Within GGA-PBE, KSbN2O8 (space group R-3, #148) is found to have an effective mass of electrons of 0.84 m_e.

ZnSiO3 (space group Cm, #8) (uniaxial strain ε = +2% along [001]) was studied in PBE+D3, where its effective mass of electrons equals 0.32 m_e.

Hf2ZrSnO8 (space group Pmm2) was studied in RPBE, where its effective mass of electrons equals 0.46 m_e.

Within r²SCAN, SnSiO4 (space group P2, #3) is found to have an effective mass of electrons of 0.48 m_e.

Within GGA-PBE, LaYAl2O6 (space group R32, #155) (+1% (0001) biaxial strain) is found to have an effective mass of electrons of 1.39 m_e.

Ba4SrZr5O15 (space group Cmmm, #65) was studied in r²SCAN, where its effective mass of electrons equals 0.52 m_e.

Within PBE+D3, In3Ga2P4As (space group R3m) (at 4 GPa) is found to have an effective mass of electrons of 0.08 m_e.

Within r²SCAN, Ag2PbGeTe4 (space group Ama2, #40) (-0.8% (001) biaxial strain) is found to have an effective mass of electrons of 0.79 m_e.

Within GGA-PBE, HfSiN2O (space group Cm) is found to have an effective mass of electrons of 1.07 m_e.

Na2O6IBr (space group Cm, #8) was studied in GGA-PBEsol (remark: doubtful), where its effective mass of electrons equals 3.38 m_e.

AsSi2TaO8 (space group I-4m2, #119) was studied in GGA-PBE, where its effective mass of electrons equals 0.85 m_e.

Within DFT-LDA, t-ZrO2 (-4.5% (100) biaxial strain) is found to have an effective mass of electrons of 0.74 m_e.

Within GGA-PBEsol, HgMg5Se2Te4 (space group P3m1) is found to have an effective mass of electrons of 0.11 m_e.

Within rev-vdW-DF2, BrF3 (space group Cmc21) (+2% uniaxial strain along [001]) is found to have an effective mass of electrons of 1.47 m_e.

Within GGA-PBE, Tl2ZnSnS4 (space group C2/m, #12) (remark: doubtful) is found to have an effective mass of electrons of 0.39 m_e.

MnZnAsCl (space group Cm, #8) was studied in PBE+D3(BJ), where its effective mass of electrons equals 3.00 m_e.